O interstitial near the Si(001) interface with Si2N2O, 0.3 Å into the Si from interface 2, bonded to 2 Si at charge 0, bonded to 2 Si at charge -2, Fermi level at the VBM of Si, against O2 molecules by r²SCAN (remark: one site in one model; its rebonding leaves an atom further out short of a bond; the defect moves or rebonds away from this site; not checked against measurements) => formation energy (charge -1) -1.41 eV
aqueous cleavage of the Si-O bond of Si(CH3)2-O in the ring Si(CH3)2O(SiH2O)3 (a cluster model of a low-k organosilicate) by OH⁻, 3 further explicit waters, etchant at 1 mol/L, associative path by PBE0-D3(BJ)/SMD//B3LYP-D4 (remark: this method missed its lab check) => Gibbs energy of the reactant complex relative to the separated reactants (25 °C) 39.3 kJ/mol, Gibbs energy of the first transition state relative to the separated reactants (Si-O forms, 25 °C) 73.7 kJ/mol, Gibbs energy of the intermediate relative to the separated reactants (adduct, 25 °C) 54.6 kJ/mol, Gibbs energy of the second transition state relative to the separated reactants (Si-O breaks, 25 °C) 63.1 kJ/mol, Gibbs energy of the product complex relative to the separated reactants (25 °C) -6.6 kJ/mol
the gas-phase oxidative addition RuH2(PF3)3 + SiH2Cl2 → RuH2(SiH2Cl)Cl(PF3)3 by PW6B95-D3(BJ)//ωB97X-D3(BJ) (remark: the same calculation in ωB97M-V missed its lab check on transition metals' reaction enthalpies; an atom bridges the metal and another atom in the product) => reaction enthalpy at 298 K -71.7 kJ/mol
a single Pt adatom at a close-packed step of W(110) by GGA-PBEsol (remark: the same calculation in r2SCAN+rVV10 missed its lab check on barriers) => hopping barrier on the upper terrace 0.661 eV, hopping barrier along the step's foot 0.480 eV, barrier for descending the step by a hop, from its upper edge 0.678 eV, Ehrlich-Schwoebel barrier by a hop (descent saddle less terrace saddle) 0.144 eV
interstitially incorporated Ti in amorphous AlN, charge +1, mean over cells by r²SCAN (remark: a learned potential made the glass; charge or spin leaves the guest in some cells) => Bader charge of Ti (at the transition state of migration) 1.32 e, net spin moment (at the transition state of migration) 1 μB, distance from Ti to its nearest atom (at the transition state of migration) 1.94 Å, strain energy of the glass (at the transition state of migration) 6.37 eV
Ru(0001), with a quarter layer of O in hcp hollows (2×2), N atom (bonded to 2 C and Si) of intact adsorbed SiH3(NEt2), coverage 0.99 per nm² by r2SCAN on r2SCAN+rVV10 geometries (remark: at best metastable, as a reacted form is lower; the hole is probably overscreened in this small cell) => Bader charge of N (with the core hole, counting its charge) -1.34 e, adsorbate's gain of Bader electrons with the core hole (which overstates the charge transfer) 0.42
anatase TiO2 with 4 Sb for Ti and 1 Ti vacancy in 12 formula units, lowest arrangement found, stress-free, space group P1, the ideal anatase cell's axes a ≤ b by GGA-PBEsol (remark: the same calculation in r2SCAN+rVV10 missed its lab check) => soft-mode frequency along a 264 cm-1, soft-mode frequency along b 281 cm-1, soft-mode frequency along c 259 cm-1, soft-mode share of the ionic permittivity along a 0.15, soft-mode share of the ionic permittivity along b 0.10, soft-mode share of the ionic permittivity along c 0.10
an extra In atom in amorphous La2Si2O7, charge +1, Fermi level at mid-gap, mean over cells' lowest sites by DD-PBE0 on r2SCAN geometries (remark: not checked against measurements; a learned potential made the glass) => solution energy (against a free In atom) -1.69 eV
α-Al2O3 [R-3c], As on Al's site, net spin 0 μB at charge +2 and 1 μB at charge +1 by HSE06 + one-dimensional multiphonon theory (remark: one charge is never the lowest (negative U); from an extrapolated curve; other routes probably dominate; such values missed their lab check badly, and real capture can be far faster) => direct multiphonon capture cross-section at 300 K (electron capture at charge +2) 1.3e-16 cm², direct multiphonon capture cross-section at 150 K (electron capture at charge +2) 1.6e-16 cm², direct multiphonon capture cross-section at 450 K (electron capture at charge +2) 2.2e-16 cm², direct multiphonon capture coefficient at 300 K (electron capture at charge +2) 2.5e-09 cm³/s, activation energy of the capture cross-section near 300 K (electron capture at charge +2) 0.01 eV
amorphous indium gallium oxide with an atomic In:Ga ratio of 1:5, O atom (bonded to 2 In and 1 Ga; 3.50 Å from the defect) at an O vacancy (charge 0; the missing O was bonded to 1 In and 2 Ga; nearest metals Ga at 1.5 Å, Ga at 1.7 Å, In at 2.2 Å, Ga at 3.5 Å and Ga at 3.6 Å) by LAK on r2SCAN geometries (remark: such values missed their lab check; a learned potential made the glass) => quadrupole coupling C_Q of ¹⁷O 5.63 MHz
SiO2 on the polar faces of GaN, N atom (bonded to 1 O at 1.49 Å and 2 Ga at 1.94 to 1.95 Å; bonded to the added O; 1.0 Å into the GaN from the interface at the Ga face (0001) of GaN) at a Ga dangling bond (backed by three N) with added O (charge +1; 0.3 Å into the GaN from the interface at the Ga face (0001) of GaN) in a stack by HSE (remark: one small model of the interface) => intrinsic-atomic-orbital (IAO) charge of N (ground state) -0.49 e
amorphous indium gallium oxide with an atomic In:Ga ratio of 1:1, Ga atom (bonded to 4 O at 1.81 to 1.86 Å), defect-free, quenched sample 6 by r²SCAN (remark: such values missed their lab check; a learned potential made the glass) => quadrupole coupling C_Q of ⁷¹Ga 15.2 MHz, field-gradient asymmetry η 0.82
vanadium on Sn's site in free-standing monolayer 1T-SnS2 by r2SCAN+rVV10 (remark: not checked against measurements) => formation energy when neutral (from bcc V and α-Sn) -0.75 eV
hexagonal gallium nitride, As-B pair (As_N–B_Ga), charge +2 by r²SCAN (remark: such values missed their lab check, which had only other elements) => initial-state Ga 2p binding-energy shift from the perfect crystal (one atom 3.5 Å from the defect's centre) 0.84 eV, initial-state Ga 2p binding-energy shift from the perfect crystal (one atom 3.6 Å from the defect's centre) 0.65 eV, initial-state Ga 2p binding-energy shift from the perfect crystal (one atom 3.8 Å from the defect's centre) 0.77 eV, initial-state Ga 2p binding-energy shift from the perfect crystal (one atom 3.9 Å from the defect's centre) 1.61 eV
water attack on the SiN_x model cluster SiF3-N(SiH3)2 in the aqueous phase with rupture of the Si–N bond, 2 further explicit waters, in pure water, associative path by LC-ωPBE-D3(BJ)/SMD//B3LYP-D4 (remark: this method missed its lab check; ωB97M-V's Si-N barriers are far below those from measured etch rates) => Gibbs energy barrier at 25 °C (largest rise from the reactants or any minimum reached first) 44.6 kJ/mol, log10 of the Eyring rate per bond in s⁻¹ (25 °C, in pure water) 5.0
an adlayer of atomic H on Al-terminated D023-ZrAl3(110), 1.47 nm² cell by rev-vdW-DF2 => work function (0.7 per nm²) 4.20 eV, mean Bader charge per adsorbate (0.7 per nm²) -0.83 e, work function (4.1 per nm²) 4.01 eV, mean Bader charge per adsorbate (4.1 per nm²) -0.80 e, work function (6.1 per nm²) 4.14 eV, mean Bader charge per adsorbate (6.1 per nm²) -0.80 e